First-principles data

Task: estimate the r²SCAN result for Zr<sub>4</sub>PS<sub>5</sub> in C2/m, monoclinic.
Answer: second-order elastic constant C<sub>46</sub> -11.1 GPa

Q: What does r²SCAN give for the Mg-Pd-Ga compound Mg<sub>2</sub>PdGa in P6<sub>3</sub>/mmc, hexagonal?
A: The second-order elastic constant C<sub>11</sub> is 160 GPa, the second-order elastic constant C<sub>12</sub> is 78.6 GPa, the second-order elastic constant C<sub>13</sub> is 41.3 GPa, the second-order elastic constant C<sub>33</sub> is 109 GPa and the second-order elastic constant C<sub>44</sub> is 45.9 GPa.

Q: What does r²SCAN give for titanium rhodium germanide (Ti<sub>5</sub>Rh<sub>6</sub>Ge) in P2/m, monoclinic?
A: The second-order elastic constant C<sub>46</sub> is 21.4 GPa.

Q: What does r²SCAN give for zinc metaborate in C2/c?
A: The second-order elastic constant C<sub>46</sub> is -47.2 GPa.

Task: estimate the r²SCAN result for the La-Au-In-Ga compound LaAuInGa in F-43m, cubic.
Answer: second-order elastic constant C<sub>11</sub> 91.8 GPa, second-order elastic constant C<sub>12</sub> 62.4 GPa and second-order elastic constant C<sub>44</sub> 7.9 GPa

Q: What does r²SCAN give for yttrium magnesium tin sulfide (Y<sub>6</sub>MgSn<sub>2</sub>S<sub>14</sub>) in P3, trigonal?
A: The second-order elastic constant C<sub>15</sub> is -0.7 GPa.

Task: estimate the r2SCAN+rVV10 result for strontium bismuth sulfide (Sr<sub>4</sub>Bi<sub>2</sub>S) in Cmce, orthorhombic.
Answer: second-order elastic constant C<sub>11</sub> 54.6 GPa, second-order elastic constant C<sub>12</sub> 12.4 GPa, second-order elastic constant C<sub>13</sub> 26.0 GPa, second-order elastic constant C<sub>22</sub> 60.2 GPa, second-order elastic constant C<sub>23</sub> 29.8 GPa and second-order elastic constant C<sub>33</sub> 53.4 GPa

Task: estimate the r²SCAN result for the La-Mg-Ir-Pt compound La<sub>3</sub>Mg<sub>3</sub>IrPt<sub>2</sub> in P-62m, hexagonal.
Answer: second-order elastic constant C<sub>11</sub> 99.3 GPa, second-order elastic constant C<sub>12</sub> 58.0 GPa, second-order elastic constant C<sub>13</sub> 66.9 GPa, second-order elastic constant C<sub>33</sub> 116 GPa and second-order elastic constant C<sub>44</sub> 35.3 GPa

Task: estimate the r2SCAN+rVV10 result for Bi(TeO<sub>3</sub>)I in P2<sub>1</sub>/c, monoclinic.
Answer: second-order elastic constant C<sub>46</sub> -3.6 GPa

Task: estimate the r²SCAN result for hafnium titanium copper silicide (Hf<sub>2</sub>TiCu<sub>4</sub>Si<sub>4</sub>) in Immm, orthorhombic.
Answer: second-order elastic constant C<sub>11</sub> 284 GPa, second-order elastic constant C<sub>12</sub> 122 GPa, second-order elastic constant C<sub>13</sub> 94.6 GPa, second-order elastic constant C<sub>22</sub> 250 GPa, second-order elastic constant C<sub>23</sub> 85.5 GPa and second-order elastic constant C<sub>33</sub> 313 GPa

Q: What does r²SCAN give for La2AgAu4Al3 in P-4m2?
A: The second-order elastic constant C<sub>11</sub> is 125 GPa, the second-order elastic constant C<sub>12</sub> is 73.4 GPa, the second-order elastic constant C<sub>13</sub> is 90.2 GPa, the second-order elastic constant C<sub>33</sub> is 128 GPa, the second-order elastic constant C<sub>44</sub> is 25.1 GPa and the second-order elastic constant C<sub>66</sub> is 13.6 GPa.

Q: What does r2SCAN+U give for potassium sodium molybdenum fluoride (K<sub>2</sub>NaMoF<sub>6</sub>) in Fm-3m, cubic?
A: The second-order elastic constant C<sub>11</sub> is 105 GPa, the second-order elastic constant C<sub>12</sub> is 19.5 GPa and the second-order elastic constant C<sub>44</sub> is 17.2 GPa.

Task: estimate the r2SCAN+rVV10 result for C4H10I3NOPb in P212121.
Answer: second-order elastic constant C<sub>44</sub> 2.7 GPa, second-order elastic constant C<sub>55</sub> 10.0 GPa and second-order elastic constant C<sub>66</sub> 2.0 GPa

Task: estimate the r2SCAN+rVV10 result for C<sub>9</sub>H<sub>10</sub>O<sub>2</sub> in P2<sub>1</sub>, monoclinic.
Answer: second-order elastic constant C<sub>11</sub> 14.6 GPa, second-order elastic constant C<sub>12</sub> 8.7 GPa, second-order elastic constant C<sub>13</sub> 10.0 GPa, second-order elastic constant C<sub>22</sub> 23.0 GPa, second-order elastic constant C<sub>23</sub> 9.3 GPa and second-order elastic constant C<sub>33</sub> 20.2 GPa

Q: What does r²SCAN give for the Ti-Be compound Ti<sub>2</sub>Be<sub>17</sub> in R-3m, rhombohedral?
A: The second-order elastic constant C<sub>11</sub> is 340 GPa, the second-order elastic constant C<sub>12</sub> is 34.9 GPa, the second-order elastic constant C<sub>13</sub> is 18.3 GPa, the second-order elastic constant C<sub>33</sub> is 353 GPa, the second-order elastic constant C<sub>44</sub> is 158 GPa and the second-order elastic constant C<sub>14</sub> is -4.1 GPa.

Q: What does r2SCAN+U give for copper vanadium oxide (CuV<sub>5</sub>O<sub>12</sub>) in C2, monoclinic?
A: The second-order elastic constant C<sub>11</sub> is 131 GPa, the second-order elastic constant C<sub>12</sub> is 57.5 GPa, the second-order elastic constant C<sub>13</sub> is 49.2 GPa, the second-order elastic constant C<sub>22</sub> is 103 GPa, the second-order elastic constant C<sub>23</sub> is 47.1 GPa and the second-order elastic constant C<sub>33</sub> is 111 GPa.